Computed values

Q: What does DD-RSH-CAM give for beta-lead(II) oxide (+2% axial strain along [010] at fixed cross-section)?
A: The calculated energy band gap is 3.3 eV.
As measured, unstrained PbO (massicot, Pbcm) has a band gap of 2.8 eV.

Task: estimate the HSE06 result for Ni4AgSn2Sb [I4/mmm].
Answer: calculated energy band gap 0.0 eV

Task: estimate the HSE06 result for fcc neptunium dihydride (biaxial ε$_∥$ = +0.8%, (001) plane) (remark: not the ground state).
Answer: calculated energy band gap 0.0 eV

Task: estimate the HISS result for Lu2Cu2SrPbS6 [Amm2] (+1.5% uniaxial strain along [100], other dimensions held).
Answer: calculated minimum direct energy gap 3.118 eV and m$_h$* (harmonic average over directions) 1.421 m_e

Q: What does rVV10 give for CSe$_2$ (carbon diselenide) [Pbcn, #60] (under an applied pressure of 2 GPa)?
A: The volume is 25 Å³ per atom.

Q: What does PBEsol+SOC give for RuFe$_2$ZnC [P4/mmm, #123] (under uniaxial strain of +2.4% in the [001] direction)?
A: The near-Fermi-level density of states (DOS, window half-width ≈ 0.2 eV) is 0.681 states/eV per atom, the maximum atom-resolved spin moment is 1.878 μ_B and the maximum absolute m$_{orb}$ over all atomic sites is 0.059 μ_B.

Task: estimate the r2SCAN result for Ga5NAs4 [Imm2].
Answer: near-Fermi-level density of states (DOS, window half-width ≈ 0.2 eV) 0.013 states/eV per atom

Task: estimate the PBEsol result for LaRhP [I4$_1$md, #109].
Answer: volume 20 Å³ per atom

Q: What does PBEsol give for LiAu$_4$ [Immm, #71] (remark: without LO-TO splitting)?
A: The highest Γ-point phonon frequency is 324 1/cm.

Q: What does r2SCAN give for Ba$_2$Li$_2$STeF$_2$ [P4mm, #99]?
A: The conduction-band effective mass is 0.57 m_e.

Q: What does vdW-DF2 give for Ta [Im-3m] (+1.12% shear strain between [001] and [110])?
A: The near-Fermi-level density of states (DOS, window half-width ≈ 0.2 eV) is 1.478 states/eV per atom, the Fermi-surface average of v$_F$ is 5.522 10⁵ m/s, the elastic strain energy is 0.408 meV atom⁻¹ and the shear stress τ is 0.639 GPa.

Task: estimate the PBEsol result for K$_3$Na$_2$AuO$_2$Te [P-4m2, #115].
Answer: conduction-band effective mass 1.09 m_e

Q: What does vdW-DF-cx give for ZrTeSe [P-3m1, #164] (remark: doubtful: it includes the strain energy of another functional's geometry)?
A: The formation energy per atom is -1.1 eV/atom.

Q: What does HSE12 give for Ga$_3$AlN$_3$P [Imm2, #44] (Cm ordering, 42% unlike pairs)?
A: The calculated energy band gap is 0.6 eV.

Task: estimate the PET-OMat-S (machine-learned potential) result for CoPd$_2$Ni$_5$ [Cmmm, #65].
Answer: frequency of the lowest Γ-point optical mode (negative values denote imaginary frequencies) 90.68 1/cm

Q: What does r2SCAN give for RhNi$_3$Al$_4$ [P4/mmm, #123]?
A: The volume is 12 Å³ per atom.

Q: What does PBEsol give for Mo$_2$Cu$_3$ [P4/nmm, #129]?
A: The formation energy per atom is 0.2 eV/atom.

Task: estimate the HSE06 result for Mg$_5$ZnSe$_3$Te$_3$ [P3m1, #156].
Answer: calculated energy band gap 2.5 eV

Q: What does HSE06 give for NaBa$_4$Ta$_3$O$_{12}$ [Im-3m, #229] (shear strain of +3% between the [110] and [001] directions)?
A: The calculated energy band gap is 4.6 eV.

Q: What does BEEF-vdW give for Ag$_2$NiSn [P4/nmm, #129]?
A: The incompressibility is 81 GPa.

Q: What does PBEsol give for MnIn [P4/mmm, #123]?
A: The formation energy per atom is 0.2 eV/atom.

Q: What does PBEsol+SOC give for TaRu$_3$ [Pm-3m, #221] (in the unit cell of VRu$_3$)?
A: The stiffness matrix element C44 is 248.4 GPa, the Poisson's ratio (Hill) is 0.308, the longitudinal sound velocity v$_l$ (polycrystalline) is 6.652 km/s, the polycrystalline transverse sound velocity is 3.501 km/s and the θ$_D$ from elastic constants is 492.3 K.

Q: What does PBEsol give for Hf$_3$NiN [Cmcm, #63]?
A: The formation energy per atom is -1.1 eV/atom.

Q: What does PBEsol+DMFT give for YNi2B2 [Fddd] (-2% uniaxial strain along [001])?
A: The largest long-lived d-shell local moment in the paramagnetic state is 0.007 μ_B, the largest instantaneous d-electron local moment is 1.066 μ_B and the effective mass enhancement is 1.094.